Calculated properties

We ran r²SCAN on the 12 O atoms (those within 4 Å of the defect) at an O vacancy (charge +2; the missing O was bonded to 1 In and 2 Zn; nearest metals In at 2.3 Å, Zn at 2.6 Å, Zn at 2.9 Å, Zn at 2.9 Å and Zn at 3.1 Å) in amorphous indium gallium zinc oxide with an atomic ratio of In:Ga:Zn = 1:3:6 (remark: not checked against measurements; a learned potential made the glass; without the cell's charged background, about 0.2 eV higher per unit of positive charge) and found that its mean initial-state O 1s binding-energy shift (relative to the same atoms without the defect) is 0.17 eV. When O-vacancy defect near the interface of an amorphous HfO₂ film on amorphous InGaZnO₄ (interface 1, depth 5.1 Å into a-InGaZnO₄, CN(Ga) = 2, CN(In) = 1, CN(Zn) = 1) is calculated with r²SCAN (remark: one site in one model; one charge is only metastable; the glass itself may hold the carrier; the defect moves or rebonds away from this site; not converged with the cell's size; a lower structure may be missing; the same calculation in HSE06 missed its lab check), the transition level above valence band of amorphous InGaZnO4 (+2/0) is 2.39 eV. We ran optB88-vdW//rev-vdW-DF2 on SiCl₂SiCl₃(ads) on Si-terminated TiSi₂(111), C54 phase (remark: the same calculation in rev-vdW-DF2 missed its lab check) and found that its formation energy (against HCl(g), SiH4(g) and H2(g)) is -5.35 eV. When the aqueous etching reaction in which HF acts with ethanoic acid to split the Si–N bond of Si(OH)₃-N(SiH₃)₂ (a model cluster for Si3N4) (associative reaction path, 1 M etchant as a preformed complex, 3 added explicit waters) is calculated with ωB97M-V/SMD//B3LYP-D4 (remark: this method missed its lab check; ωB97M-V's Si-N barriers are far below those from measured etch rates), the Gibbs energy barrier at 25 °C (largest rise from the reactants or any minimum reached first) is 63.4 kJ/mol and the log10 of the Eyring rate per bond in s⁻¹ (25 °C, 1 mol/L of preassociated etchant) is 1.7.